When the reaction Ir(C2H4)2(Cp)* → Ir(cyclo[CCHCHCHCH])(C2H4)2* + H* on Si-terminated IrSi(011) (axes b < a < c) is calculated with r²SCAN+rVV10//rev-vdW-DF2 (remark: the same calculation in rev-vdW-DF2 missed its lab check; an adsorbed state has a lower form, perhaps behind a barrier), the transition-state energy relative to the adsorbed reactant is 0.57 eV.